First-principles data

## trigonal IrRuCo8 in P3m1
DFT-PBEsol results
net magnetic moment: 1.20 μB per atom

## ilmenite-type MnGeO3, -0.5% biaxial strain in the (0001) plane
PBEsol+U results
net magnetic moment: 0.00 μB per atom

## orthorhombic HoSCl in Pmmn, +1.5% uniaxial strain along [001], other dimensions held
rev-vdW-DF2 results
net magnetic moment: 1.33 μB per atom

## monoclinic CrTlIO6 in C2, spins parallel
PBEsol+U results
net magnetic moment: 0.22 μB per atom

## D019 GaFe3, spins parallel
DFT (LDA) results
net magnetic moment: 1.33 μB per atom

## CuGeF4 in C2/c, at 3 GPa
DFT-PBEsol results
net magnetic moment: 0.17 μB per atom

## U2Ni3Al in P63/mmc
DFT-PBEsol results
net magnetic moment: 0.34 μB per atom

## cubic Al3Np in Pm-3m
DFT-PBEsol results
remark: not the ground state
net magnetic moment: 0.97 μB per atom

## tetragonal Al4InFe5 in P4/mmm
DFT (LDA) results
net magnetic moment: 0.49 μB per atom

## IrNiPd4 in Amm2
DFT (r2SCAN) results
net magnetic moment: 0.49 μB per atom

## trigonal Nb2Ni3S8 in P-3m1
r2SCAN+rVV10 results
remark: not the ground state
net magnetic moment: 0.46 μB per atom

## trigonal MnNa2F6 in P-31m, spins ferromagnetic
PBEsol+SOC results
net magnetic moment: 0.33 μB per atom